Within RPBE, a Re-vacancy complex (Re_Ni–V_Ni) in cubic Ni (Fm-3m, cubic) (most stable configuration on the diffusion path) is found to have a local moment of the impurity atom of 0.1 μ_B and a defect-induced magnetic moment change ΔM of -2.9 μ_B.